compound & space group & observed & method & remark & result \\
\hline
HfNb4Ta3 & P4/mmm & - & GAM & - & density of states within about 0.4 eV of the Fermi level 1.492 states/eV per atom \\
MnFe4Al3 & P4/mmm & - & LDA & doubtful & density of states within about 0.2 eV of the Fermi level 0.925 states/eV per atom; spin polarisation near the Fermi level 57.95 %; shear modulus (Hill average) 127.1 GPa; Young's modulus (Hill average) 319.7 GPa; elastic constant C11 330.9 GPa; elastic constant C12 163.1 GPa \\
HgS & P6_3/mmc & HgS (cinnabar, P3121): refractive index = 2.854 (at 589 nm) & r2SCAN & - & reflectance at 589 nm 24.08 %; refractive index at 589 nm 2.582; extinction coefficient at 589 nm 0.880; refractive index at 193 nm 1.569; extinction coefficient at 193 nm 1.253 \\
AuFeRh & P4/nmm & - & LDA & - & density of states within about 0.2 eV of the Fermi level 1.037 states/eV per atom; spin polarisation near the Fermi level -7.16 %; largest spin moment on one atom 2.591 μB; magnetocrystalline anisotropy (positive for an easy axis) 0.148 meV/atom; magnetocrystalline anisotropy per volume (positive for an easy axis) 1.682 MJ/m³; orbital moment of the most magnetic element 0.075 μB \\
CuInS4Sb & Imma & - & PBEsol & - & volume 20.8 Å³ per atom \\
C18H4F4N4S4 & P-1 & - & r2SCAN+D3(BJ) & - & theoretical smallest direct gap 1.618 eV \\
La2S2Te & I4/mmm & - & HSE06 & - & theoretical smallest direct gap 1.900 eV \\
As2BIn2Sb & Imm2 & - & r2SCAN+rVV10 & - & theoretical band gap 0.00 eV \\